Computed values

When Al2O3 (R-3c, No. 167) (corundum phase, relaxed shear deformation on the (01-12) plane in the [01-1-1] direction) is calculated with r2SCAN meta-GGA, the strain normal to the shear plane at 1.4% shear strain is 0.0 %, the strain normal to the shear plane at 3.5% shear strain is 0.0 %, the strain normal to the shear plane at 7% shear strain is 0.1 %, the strain normal to the shear plane at 10.5% shear strain is 0.3 %, the strain normal to the shear plane at 14% shear strain is 0.6 % and the strain normal to the shear plane at 17.5% shear strain is 1.0 %.